Computed values

1. bare TiN(100) versus amorphous SiO2 with 4.1 OH per nm², initial uptake of HfCl4 after the inhibitor 3-hexyne (100 Pa; a layer with a one-molecule gap in each cell wherever it stays), precursor at 10 Pa: transition-state theory on rev-vdW-DF2//r2SCAN+rVV10 (no better than guessing on published processes) (remark: this method missed its lab check on sticking probabilities; first steps on ideal surfaces, not a film's selectivity; one patch of a glass that a learned potential made; the slab has a lower form; this approach missed its lab check on selectivity; uptake on TiN(100) may be too high) log10(rate on TiN(100) / rate on SiO2) at 150 °C 0.1, log10(rate on TiN(100) / rate on SiO2) at 250 °C 0.4